DFT results

CuCoZnGa (space group #216); HSE06; atomic volume: 13 Å³/atom
YScCTe (space group #187); MS1; atomic volume: 20 Å³/atom
Cu2ZnBr4 (space group #121); r²SCAN+D3(BJ); static εr: 6
Fr2RbH3 (space group I4/mmm), -2% biaxial strain in the (100) plane; r2SCAN; atomic volume: 31 Å³/atom